{"formula": "YRhF6", "sg": "R-3", "xc": "r2SCAN", "average LO phonon energy [meV]": 55}
{"formula": "Ruddlesden–Popper Sn2Ba3O7", "case": "p-type transport", "xc": "r2SCAN with spin–orbit coupling", "thermopower at 300 K for a doping level of 1e+18 cm⁻³ [uV/K]": 756, "thermopower at 300 K for a doping level of 1e+19 cm⁻³ [uV/K]": 558, "thermopower at 300 K for a doping level of 1e+20 cm⁻³ [uV/K]": 360, "thermopower at 300 K for a doping level of 1e+21 cm⁻³ [uV/K]": 167}
{"formula": "triclinic TiAlO3", "sg": "P1", "xc": "r2SCAN+U", "remark": "without LO-TO splitting", "highest optical phonon frequency at Γ [cm^-1]": 731}
{"formula": "rhombohedral KSbP2O8", "sg": "R-3", "case": "p-type transport", "xc": "r2SCAN with spin–orbit coupling", "thermopower at 600 K for a doping level of 1e+18 cm⁻³ [uV/K]": 807, "thermopower at 600 K for a doping level of 1e+19 cm⁻³ [uV/K]": 608, "thermopower at 600 K for a doping level of 1e+20 cm⁻³ [uV/K]": 410, "thermopower at 600 K for a doping level of 1e+21 cm⁻³ [uV/K]": 215}
{"formula": "tetragonal Bi3Ba5F", "sg": "I4/mcm", "xc": "r2SCAN+rVV10", "highest lattice vibrational frequency [cm^-1]": 251, "ωLO,max at Γ [cm^-1]": 249, "centroid of the phonon DOS [cm^-1]": 85, "Debye characteristic temperature from the first moment of the phonon spectrum [K]": 163, "largest gap in the phonon spectrum [cm^-1]": 68, "zero-point vibrational energy [meV per atom]": 15.8}
{"formula": "Zn2SnO4", "sg": "Cmmm", "xc": "r2SCAN", "heat capacity per unit mass at constant volume and 298 K [J g⁻¹ K⁻¹]": 0.434}
{"formula": "orthorhombic ScSbO4", "sg": "Cmmm", "xc": "r2SCAN", "electron Fröhlich parameter αe": 1.38, "conduction-band polaron binding energy [meV]": 112, "polaron-renormalized electron effective mass [m_e]": 0.48, "hole polaron coupling constant (Froehlich alpha)": 2.93, "stabilisation energy of the hole polaron [meV]": 245, "polaron mass for holes [m_e]": 3.2}
{"formula": "rhombohedral SnLa3O6", "sg": "R-3", "xc": "r2SCAN", "distance to the convex hull [meV per atom]": 104, "crystal binding energy relative to isolated atoms [eV per atom]": 6.34, "ρ_calc [g cm⁻³]": 5.99, "E_form (SOC) [eV per atom]": -3.126}